DFT results

| compound | space group | theory | modulus of rigidity (G) [GPa] | E [GPa] |
|---|---|---|---|---|
| PtGeSe4 | P2/m | r2SCAN+D4 | 25 | 63 |